Simulation summary

At the PBE+D3 level, defect chalcopyrite CdGa2Se4 (I-4, #82) shows a hole eff. mass (directional harmonic avg.) of 0.327 m_e. At the DFT (PBE) level, Ge3TiO8 (Cmmm) shows a hole eff. mass (directional harmonic avg.) of 1.224 m_e.